First-principles data

PBE0-D3(BJ)//ωB97X-D3(BJ) predicts that the product complex of the gas-phase protolysis Cu(P(CH3)3)(acac) + HCl → Cu(P(CH3)3)Cl + Hacac (singlet; Hacac: acetylacetone (enol), acac: acetylacetonate) (remark: not checked against measurements) has an enthalpy at 298 K relative to the separated reactants of -94.7 kJ/mol.
PW6B95-D3(BJ)//ωB97X-D3(BJ) gives the product complex of the gas-phase reaction Mo(N(CH3)2)4 + Si(OH)(NH2)3 → Mo(OSi(NH2)3)(N(CH3)2)3 + HN(CH3)2 (singlet; second reactant: a molecular model of a silanol on nitride; surface modeled: silicon nitride) (remark: not checked against measurements; spin-contaminated) an enthalpy at 298 K relative to the separated reactants of -80.3 kJ/mol.
r²SCAN-D4//ωB97X-D3(BJ) predicts that the post-reaction complex of the gas-phase protolysis Zr(N(CH3)2)4 + HI → Zr(N(CH3)2)3I + HN(CH3)2 (2S+1 = 1) (remark: not checked against measurements) has an enthalpy at 298 K relative to the separated reactants of -170.3 kJ/mol.
PW6B95-D3(BJ)//ωB97X-D3(BJ) predicts that the product complex of the gas-phase silylation NiCp(NO) + SiH4 → Ni(SiH3)(NO) + CpH (2S+1 = 1) (remark: not checked against measurements; spin-contaminated) has an enthalpy at 298 K relative to the separated reactants of 78.1 kJ/mol.
PBE0-D3(BJ)//ωB97X-D3(BJ) predicts that the post-reaction complex of the ligand exchange SnH3(CH3) + AlH3 → SnH4 + AlH2(CH3) in the gas phase (2S+1 = 1) (remark: not checked against measurements) has an enthalpy at 298 K relative to the separated reactants of -51.3 kJ/mol.
PBE0-D3(BJ)//ωB97X-D3(BJ) gives the post-reaction complex of the ligand exchange Mo(CH2CHCH2)4 + Si2H6 → MoH(CH2CHCH2)3 + CH2CHCH2SiH2SiH3 in the gas phase (2S+1 = 1) (remark: not checked against measurements) an enthalpy at 298 K relative to the separated reactants of -34.8 kJ/mol.
ωB97M-V//ωB97X-D3(BJ) predicts that the pre-reactive complex for gas-phase ligand exchange between SiH2(OCH3)2 and AlH3 to form SiH3OCH3 and AlH2(CH3O) (2S+1 = 1) (remark: not checked against measurements) has an enthalpy at 298 K relative to the separated reactants of -92.9 kJ/mol.
PW6B95-D3(BJ)//ωB97X-D3(BJ) predicts that the product complex of the gas-phase ligand exchange Rh(CH2CHCH2)3 + Al(N(CH3)2)3 → Rh(CH2CHCH2)2(N(CH3)2) + Al(CH2CHCH2)(N(CH3)2)2 (2S+1 = 1) (remark: not checked against measurements) has an enthalpy at 298 K relative to the separated reactants of -79.3 kJ/mol.
ωB97M-V//ωB97X-D3(BJ) gives the product complex of the gas-phase oxygen transfer Rh(EtCp) + N2O → RhO(EtCp) + N2 (in the S = 1 spin state) (remark: not checked against measurements) an enthalpy at 298 K relative to the separated reactants of -236.1 kJ/mol.
PW6B95-D3(BJ)//ωB97X-D3(BJ) predicts that the reactant complex of the gas-phase oxidative addition Rh(EtCp)(CO) + CH3CH2I → Rh(C2H5)(EtCp)I(CO) (2S+1 = 1) (remark: not checked against measurements) has an enthalpy at 298 K relative to the separated reactants of -116.4 kJ/mol.
ωB97M-V//ωB97X-D3(BJ) predicts that the reactant complex of the gas-phase protolysis Al(CH3CH(CH3)O)(CH3)2 + CH3SH → Al(CH3S)(CH3)2 + CH3CH(CH3)OH (2S+1 = 1) (remark: not checked against measurements) has an enthalpy at 298 K relative to the separated reactants of -56.0 kJ/mol.
PW6B95-D3(BJ)//ωB97X-D3(BJ) gives the reactant complex of the gas-phase addition Mo((CH3)3CN)2Cl2 + BH3 → MoH(BH2NC(CH3)3)((CH3)3CN)Cl2 (2S+1 = 1) (remark: not checked against measurements) an enthalpy at 298 K relative to the separated reactants of -78.8 kJ/mol.